Compound; Space group; System; Theory; Remark; Hole mass (harmonic mean over directions) [m_e]
monoclinic C6Br4O6Ru2; C2/m; -; r2SCAN+rVV10; doubtful; 5.112
monoclinic C5FeO5; C2/c; -; LDA; doubtful; 6.475
rhombohedral sodium chloride; R3m; biaxially strained by +3% in the (11-20) plane; PBEsol+D3; doubtful; 2.634
trigonal PbMnMgF6; P312; -; PBEsol; doubtful; 5.609
cubic perovskite KYbF3; Pm-3m; -; r2SCAN+rVV10; doubtful; 1.209
monoclinic C6H8As2; P2_1/c; 8 GPa; rVV10; -; 0.329
cubic Cs2LiNF6; Fm-3m; 6 GPa; EV93; doubtful; 4.063
monoclinic C6H4BBrO2; C2/c; biaxially strained by -2.25% in the (001) plane; LDA; doubtful; 3.015